DFT results

electron-impact dissociative attachment of PbOF gas forming PbO and F⁻
functional: r2SCAN-D4//ωB97X-D3(BJ)
remark: not checked against measurements
thermodynamic threshold (T = 0 K): -0.31 eV

gas-phase dissociative electron capture by [AlCl3(thf)] producing [AlCl3]⁻ and neutral tetrahydrofuran, thf: tetrahydrofuran
functional: PBE0-D3(BJ)//ωB97X-D3(BJ)
remark: not checked against measurements
thermodynamic threshold (T = 0 K): 0.10 eV

gas-phase dissociative electron attachment e⁻ + ZrCp(NMe2) → ZrCp⁻ + NMe2
functional: PBE0-D3(BJ)//ωB97X-D3(BJ)
remark: not checked against measurements
thermodynamic threshold (T = 0 K): 3.03 eV

gas-phase DI channel e⁻ + MoO2ClBr → 2e⁻ + MoO2Br⁺ + Cl
functional: PBE0-D3(BJ)//ωB97X-D3(BJ)
remark: not checked against measurements
thermodynamic threshold (T = 0 K): 13.41 eV

the gas-phase dissociative ionization e⁻ + PO(OMe) → PO + OCH3⁺ (rearranged) + 2 e⁻
functional: PBE0-D3(BJ)//ωB97X-D3(BJ)
remark: not checked against measurements
thermodynamic threshold (T = 0 K): 11.51 eV

the gas-phase dissociative electron attachment e⁻ + Rh(NO) → Rh⁻ + NO
functional: B2GP-PLYP-D3(BJ)//ωB97X-D3(BJ)
remark: not checked against measurements; an atom's spin-orbit lowering may be too small
thermodynamic threshold (T = 0 K): 2.32 eV

ionizing collision of an electron with a free SbCl2 molecule producing SbCl + Cl⁺ + 2e
functional: B2GP-PLYP-D3(BJ)//ωB97X-D3(BJ)
remark: not checked against measurements
thermodynamic threshold (T = 0 K): 16.05 eV

gas-phase ion-pair formation e⁻ + Zn(OH)(hfac) → Zn(OH)⁺ + hfac⁻ + e⁻, hfac: hexafluoroacetylacetonato
functional: r2SCAN-D4//ωB97X-D3(BJ)
remark: not checked against measurements
thermodynamic threshold (T = 0 K): 9.04 eV

the gas-phase dissociative electron attachment e⁻ + MoO(OMe)2 → MoO(OMe) + OCH3⁻
functional: ωB97M-V//ωB97X-D3(BJ)
remark: not checked against measurements; a ground state's spin is unsure
thermodynamic threshold (T = 0 K): 2.42 eV

dissociative (e,2e) ionization of gas-phase ReO(NH2) to NH2⁺ and neutral ReO
functional: r2SCAN-D4//ωB97X-D3(BJ)
remark: not checked against measurements; a ground state's spin is unsure; lacks the spin-orbit correction
thermodynamic threshold (T = 0 K): 15.39 eV

ionizing collision of an electron with a free CH2FO molecule producing HCHO + F⁺ + 2e, parent molecule: fluoromethoxy radical
functional: r2SCAN-D4//ωB97X-D3(BJ)
remark: not checked against measurements
thermodynamic threshold (T = 0 K): 19.68 eV

the gas-phase dissociative electron attachment e⁻ + Ta(NH2)4 → Ta(NH2)3 + NH2⁻
functional: CCSD(T)//ωB97X-D3(BJ)
remark: not checked against measurements
thermodynamic threshold (T = 0 K): 3.13 eV

gas-phase ion-pair formation e⁻ + SnMeF → SnF⁺ + CH3⁻ + e⁻
functional: ωB97M-V//ωB97X-D3(BJ)
remark: not checked against measurements
thermodynamic threshold (T = 0 K): 9.60 eV

gas-phase ion-pair formation e⁻ + HfCl(OMe)2 → Hf(OMe)2⁺ + Cl⁻ + e⁻
functional: r2SCAN-D4//ωB97X-D3(BJ)
remark: not checked against measurements
thermodynamic threshold (T = 0 K): 7.79 eV

electron-impact dissociative attachment of SiFClBr gas forming SiClBr and F⁻
functional: PBE0-D3(BJ)//ωB97X-D3(BJ)
remark: not checked against measurements
thermodynamic threshold (T = 0 K): 1.41 eV

the gas-phase dissociative electron attachment e⁻ + GeMe(OH)3 → Ge(OH)3 + CH3⁻
functional: r2SCAN-D4//ωB97X-D3(BJ)
remark: not checked against measurements
thermodynamic threshold (T = 0 K): 3.30 eV

gas-phase ion-pair formation e⁻ + HfBr(NMe2)2 → HfBr(NMe2)⁺ + NMe2⁻ + e⁻
functional: B2GP-PLYP-D3(BJ)//ωB97X-D3(BJ)
remark: not checked against measurements
thermodynamic threshold (T = 0 K): 9.94 eV

the gas-phase dissociative electron attachment e⁻ + Si(vinyl)F3 → Si(vinyl)F2 + F⁻
functional: B2GP-PLYP-D3(BJ)//ωB97X-D3(BJ)
remark: not checked against measurements
thermodynamic threshold (T = 0 K): 3.60 eV

electron attachment to an isolated Ru(O2CH)2 molecule with dissociation into neutral Ru(O2CH) and the O2CH⁻ anion
functional: B2GP-PLYP-D3(BJ)//ωB97X-D3(BJ)
remark: not checked against measurements
thermodynamic threshold (T = 0 K): 0.97 eV

gas-phase ion-pair dissociation e⁻ + SiOBr → SiBr⁺ + O⁻ + e⁻
functional: B2GP-PLYP-D3(BJ)//ωB97X-D3(BJ)
remark: not checked against measurements
thermodynamic threshold (T = 0 K): 11.46 eV

gas-phase dissociative attachment (e + Sn(NH2)3 → NH2 + Sn(NH2)2⁻)
functional: B2GP-PLYP-D3(BJ)//ωB97X-D3(BJ)
remark: not checked against measurements
thermodynamic threshold (T = 0 K): 1.11 eV

gas-phase dissociative electron attachment e⁻ + NHSiMe3 → (CH3)3SiN + H⁻, parent molecule: trimethylsilylaminyl radical
functional: ωB97M-V//ωB97X-D3(BJ)
remark: not checked against measurements
thermodynamic threshold (T = 0 K): 3.31 eV

gas-phase dissociative electron attachment e⁻ + Ta(NEt)I3 → Ta(NEt)I2⁻ + I
functional: B2GP-PLYP-D3(BJ)//ωB97X-D3(BJ)
remark: not checked against measurements; a ground state's spin is unsure
thermodynamic threshold (T = 0 K): 2.38 eV

EI fragmentation pathway CN + e⁻ → N⁺ + C + 2e⁻ (gas phase), parent molecule: cyano radical
functional: ωB97M-V//ωB97X-D3(BJ)
remark: not checked against measurements
thermodynamic threshold (T = 0 K): 21.99 eV